compound & symmetry & measured & theory & result \\
\hline
MnNi3 & Pmmm & MnNi3 (L1_2, Pm-3m): magnetic anisotropy constant = 0.03 MJ/m³ & r2SCAN with spin–orbit coupling & magnetic anisotropy constant 0.11 MJ/m³; magnetic anisotropy energy 0.0080 meV per magnetic atom; magnetic anisotropy field 0.20 T; magnetic hardness parameter 0.26; bound on the energy product 196 kJ/m³ \\
ZrRu$_2$ & Fd$\bar{3}$m, cubic & - & r2SCAN with spin–orbit coupling & magnetic anisotropy constant -0.40 MJ/m³; magnetic anisotropy energy -0.081 meV per magnetic atom \\
Ni$_6$Cu$_5$Al & Immm, orthorhombic & - & r2SCAN with spin–orbit coupling & magnetic anisotropy constant 0.022 MJ/m³; magnetic anisotropy energy 0.0030 meV per magnetic atom \\
CoPd$_5$P & P4/mmm, tetragonal & - & r2SCAN with spin–orbit coupling & magnetic anisotropy constant 0.35 MJ/m³; magnetic anisotropy field 2.6 T \\
FeNiZn & I4mm, tetragonal & - & r2SCAN with spin–orbit coupling & magnetic anisotropy constant 0.53 MJ/m³; magnetic anisotropy energy 0.12 meV per magnetic atom; magnetic anisotropy field 1.3 T; magnetic hardness parameter 0.81; bound on the energy product 201 kJ/m³ \\
YCoZn & C2/m & - & r2SCAN with spin–orbit coupling & magnetic anisotropy constant 0.27 MJ/m³ \\
YPaV$_2$O$_8$ & I$\bar{4}$m2, tetragonal & - & r2SCAN with spin–orbit coupling & magnetic anisotropy constant -0.073 MJ/m³; magnetic anisotropy energy -0.074 meV per magnetic atom \\
WFePd$_6$ & P4/mmm, tetragonal & - & r2SCAN with spin–orbit coupling & magnetic anisotropy constant 0.022 MJ/m³; magnetic anisotropy energy 0.016 meV per magnetic atom \\